{"compound": "L13 Pt3Cu", "method": "r2SCAN meta-GGA", "lattice parameter a [Å]": 5.446, "b [Å]": 7.734, "cell parameter along the c axis [Å]": 2.747}
{"compound": "HfZr2Ga2", "space_group": "P4/mbm, tetragonal", "system": "(100) facet, d_slab = 3.6 Å", "method": "r2SCAN meta-GGA", "γ_surf [J/m2]": 2.25}
{"compound": "SrPdSi3", "space_group": "I4mm, tetragonal", "system": "(100) facet, d_slab = 10.7 Å", "method": "r2SCAN meta-GGA", "γ_surf [J/m2]": 0.87}
{"compound": "YSc2Zn", "space_group": "P4/mmm, tetragonal", "system": "Ni_Zn, substitution level 1/8", "method": "r2SCAN meta-GGA", "average DOS within approximately ±0.4 eV of the Fermi level [states/eV per atom]": 1.169}
{"compound": "SrCu2SiS4", "space_group": "I-42m, tetragonal", "system": "Bi_Si, substitution level 1/4", "method": "r2SCAN meta-GGA", "remark": "doubtful", "cell parameter along the c axis [Å]": 8.755}
{"compound": "Sr5Al6", "space_group": "P-6m2, hexagonal", "system": "La_Sr (14-fold site), substitution level 1/20", "method": "HSE06 hybrid DFT", "remark": "doubtful: it includes the strain energy of another functional's geometry", "substitution energy E_sub [eV]": -0.81}
{"compound": "LaRhSi2", "space_group": "P2_1/m, monoclinic", "system": "Rh_Si⁰ (3-fold site), periodic cell with 32 atoms", "method": "r2SCAN meta-GGA", "mean outward displacement of first-shell atoms from the defect site [Å]": 0.101, "maximum displacement of a host atom from its unrelaxed position [Å]": 0.238}
{"compound": "TaVPt2", "space_group": "C2/m, monoclinic", "method": "GGA-PBEsol", "average DOS within approximately ±0.4 eV of the Fermi level [states/eV per atom]": 0.852, "energy of mixing ΔE_mix (reference states: VPt and TaPt, both in space group Pmma) [meV/atom]": -0.803}
{"compound": "half-Heusler TiNiSb", "system": "(110) facet, d_slab = 12.5 Å", "method": "r2SCAN meta-GGA", "average DOS within approximately ±0.2 eV of the Fermi level [states/eV per atom]": 0.626}
{"compound": "Ta7V6", "space_group": "R-3m, rhombohedral", "method": "PET-MAD-S 1.6 (machine-learned potential)", "compression modulus [GPa]": 163}
{"compound": "AuPd2InSn2", "space_group": "P-3m1, trigonal", "system": "(10-10) facet, d_slab = 7.9 Å", "method": "HSE06 hybrid DFT", "remark": "doubtful", "average DOS within approximately ±0.2 eV of the Fermi level [states/eV per atom]": 0.275}
{"compound": "FeCo6Ga3", "space_group": "P2_1/m, monoclinic", "system": "(010) facet, d_slab = 4.0 Å", "method": "vdW-DF-cx", "net magnetization [μ_B/atom]": 1.05}
{"compound": "Fe2PdNi6", "system": "(001) thin film, ~7 Å thick, indexed on the ordered crystal's axes, outermost Ni replaced by Co", "method": "PBEsol+DMFT", "largest persistent d-electron local moment in the paramagnet [μ_B]": 2.517, "maximum short-time (τ = 0) d-shell moment [μ_B]": 2.744}
{"compound": "KRuPb2O6", "space_group": "P2_1/c, monoclinic", "system": "(010) facet, d_slab = 9.4 Å", "method": "HSE06 hybrid DFT", "remark": "doubtful", "WF [eV]": 5.47}
{"compound": "WAs", "space_group": "Cmcm, orthorhombic", "method": "MS-B86bl", "remark": "doubtful: it includes the strain energy of another functional's geometry", "E_f [eV atom⁻¹]": 0.16}
{"compound": "NaO2Cl", "space_group": "C2/c, monoclinic", "method": "DFT-LDA", "remark": "doubtful: it includes the strain energy of another functional's geometry", "E_f [eV atom⁻¹]": -0.95, "experiment": "formation enthalpy = -72.65 kcal/mol (298 K)"}